## zinc blende Si0.5Ge0.5, C_Si-H_i complex, an ordered alloy, charge 0, spin 1/2, about C3v symmetry, nucleus: Ge with 4 Si at 2.39 to 2.40 Å, 7.54 Å from the atom with the most spin, mean of 3 alike
r²SCAN on HSE06 geometries results
atomic spin population (Voronoi partitioning): 0.007 electrons

## isolated slab of 6 cation layers cleaved from bulk Fm-3m fluorite CeO2 parallel to (100), with 3 H2O taken up on each face per 29 Å² cell
r²SCAN+rVV10 results
remark: not checked against measurements; some molecules are loosely bound and turn easily; sensitive to the arrangement of H
absolute vacuum-level difference between the two surfaces: 0.28 eV
shift in bulk-based ionization potential from the bare-slab value (averaged over both surfaces): -0.70 eV

## H interstitial in an amorphous In-Zn mixed oxide (In:Zn = 1:5 by moles of metal), 150-atom sample no. 3
HSE06 + transition-state theory with r²SCAN prefactors results
remark: a learned potential made the glass; the activation energy is too high, to judge by measurements
activation energy for defect diffusion (charge +1, 100–400 °C): 1.14 eV
log₁₀(D₀ / cm² s⁻¹) for charge state +1, 100–400 °C: -1.2

## reaction AlH(CH3)2F* + IrF5* → Al(CH3)2F* + IrHF5* on the Al/Ir-terminated IrAl(110) surface
RPBE//rev-vdW-DF2 results
remark: this method puts whole depositions too far uphill; a bond is so stretched that an adsorbate may be little more than its pieces
reaction energy with each species adsorbed separately: 0.87 eV

## polar orthorhombic HfO2 [Pca21], W_Hf, in its lowest form at each charge
HSE06 hybrid DFT results
remark: not checked against measurements
relaxation volume in charge state +2 with the Fermi level at the valence band maximum: -3.8 Å^3
relaxation volume for q = +2, E_F at the CBM: -0.9 Å^3
change in formation energy per unit tensile biaxial strain in the (001) plane for charge state +2 with the Fermi level at the valence band maximum: 52 meV/%
rate of change of formation energy with axial tensile strain, stress applied along [100] only, charge +2, electron chemical potential at the valence band maximum: -45 meV/%

## MFM capacitor at V = 0 (film: Pca21 Hf0.5Zr0.5O2 (111), both electrodes: Ru (0001)), 6 cation planes thick, ordered alloy, hcp Ru strained to fit the film, abrupt single-domain model, polarization counted from cubic fluorite, polarized from bottom to top, with one O vacancy just above cation plane 4 from the bottom (by its place in the cubic fluorite), on a site that is fourfold in the bulk, one per 45 Å², neutral cell, planes counted from the interface that the polarization points away from
r²SCAN+rVV10 results
remark: not checked against measurements
average cation charge from Bader analysis in cation layer 1: 2.57 e
average cation charge from Bader analysis in cation layer 2: 2.67 e
average cation charge from Bader analysis in cation layer 3: 2.67 e
average cation charge from Bader analysis in cation layer 4: 2.46 e
average cation charge from Bader analysis in cation layer 5: 2.61 e
average cation charge from Bader analysis in cation layer 6: 2.51 e

## Ba-doped m-ZrO2 (P21/c), 6.25 cat% Ba, with 3.12% compensating O vacancies, clamped to the polar phase's (001) plane at -2% biaxial strain, in its own lowest orientation, one quasi-random Zr30Ba2O62 cell
r²SCAN+rVV10 results
remark: not checked against measurements
minimum pseudocubic lattice parameter: 4.955 angstrom
intermediate axis length of the pseudocubic unit cell: 5.209 angstrom
longest cell edge in the pseudocubic setting: 5.373 angstrom

## gas-phase dissociative ionization e⁻ + NEt2 → CH3CHNCH2CH3⁺ + H + 2 e⁻, parent molecule: diethylaminyl radical
B2GP-PLYP-D3(BJ)//ωB97X-D3(BJ) results
remark: not checked against measurements
reaction threshold energy from thermochemistry at 0 K: 9.74 eV

## CH3CNC adsorbed on the Ru (0001) facet
r²SCAN+rVV10//rev-vdW-DF2 results
remark: the same calculation in rev-vdW-DF2 missed its lab check
energy of formation from CH4(g), NH3(g) and H2(g): 3.67 eV

## gas-phase reaction MoOF4 + Si(OCH3)(OSiH3)3 → MoO(CH3O)F3 + SiF(OSiH3)3, second reactant: a molecular model of a methoxy group; surface modeled: silica
ωB97M-V//ωB97X-D3(BJ) results
Eckart tunneling coefficient of the highest-lying transition state at 100 °C: 1
Eckart tunneling coefficient of the highest-lying transition state at 200 °C: 1
Eckart tunneling coefficient of the highest-lying transition state at 300 °C: 1
Eckart tunneling coefficient of the highest-lying transition state at 400 °C: 1

## SiGe (F-43m) with In on 1.56% of the Si sites (3.7×10²⁰ cm⁻³), ordered alloy, periodic array of neutral dopants, at the undoped r2SCAN lattice, no spin-orbit coupling
LAK on r²SCAN geometries results
remark: the same calculation in HSE06 missed its lab check
optical mass m_opt of the pristine host in the rigid-band approximation (RBA) at equivalent hole doping: 0.314 mₑ
unscreened intraband plasma energy ħω_p of the dopant-free host with the Fermi level rigidly shifted to the same hole density: 1.27 eV

## RhF6* + B* -> RhF5* + BF* on Rh (111)
harmonic transition-state theory on RPBE//rev-vdW-DF2 results
common logarithm of the rate constant of the forward reaction in s⁻¹ per site, at 200 °C and unit coverages: 5.1
common logarithm of the rate constant of the forward reaction in s⁻¹ per site, at 300 °C and unit coverages: 6.4
common logarithm of the rate constant of the forward reaction in s⁻¹ per site, at 400 °C and unit coverages: 7.3
log10(k_rev/s⁻¹) at 300 °C, per site at unit coverages: -18.7

## 2H-MoSe2 (P63/mmc) with P on 6.25% of the Se sites (2.0×10²¹ cm⁻³), bulk layered crystal, periodic array of neutral dopants, at the undoped r2SCAN+rVV10 lattice, no spin-orbit coupling
LAK on r²SCAN+rVV10 geometries results
remark: the same calculation in HSE06 missed its lab check
optical mass m_opt of the pristine host in the rigid-band approximation (RBA) at equivalent hole doping: 1.05 mₑ
unscreened intraband plasma energy ħω_p of the dopant-free host with the Fermi level rigidly shifted to the same hole density: 1.63 eV

## amorphous phase of In-Ga-Zn-O with 1:3:2 cation stoichiometry, O atom (bonded to 1 Ga and 3 Zn; 3.62 Å from the defect) at an O vacancy holding one H (charge -1; as H on metal; the missing O was bonded to 1 In, 1 Ga and 2 Zn; nearest metals Ga at 1.5 Å, Zn at 1.9 Å, Zn at 2.6 Å, In at 2.7 Å and Ga at 3.6 Å)
r2SCAN meta-GGA results
remark: such values missed their lab check; a learned potential made the glass; it may ionize in a larger cell; metals trap two of the electrons, and in HSE06 such forms are almost never as stable as charge +1; the sign means little, as η is near 1
¹⁷O C_Q: -2.06 MHz
quadrupolar asymmetry: 0.92

## gaseous Sn(SiH3)3, name: tris(silyl)tin
ωB97M-V//ωB97X-D3(BJ) results
Sn 5p AO contribution to the excess-electron MO (optimized anion): 55 %
Sn 5s AO contribution to the excess-electron MO (optimized anion): 20 %
H 1s AO contribution to the excess-electron MO (optimized anion): 10 %
Si 3p AO contribution to the excess-electron MO (optimized anion): 10 %
root-mean-square radius of the excess electron's orbital at the optimized anion geometry: 2.2 angstrom

## O1 Zn1, V_Zn, net spin 1 μB at charge -1 and 0 μB at charge -2
r2SCAN meta-GGA results
remark: such barriers missed their lab check, and real ones can be far lower
classical e⁻ capture barrier (CCD curve crossing, q_initial = -1): 0.14 eV
Marcus barrier height for electron trapping at the defect with charge -1: 0.17 eV
Marcus activation energy for hole capture by the defect in charge state -2: 0.10 eV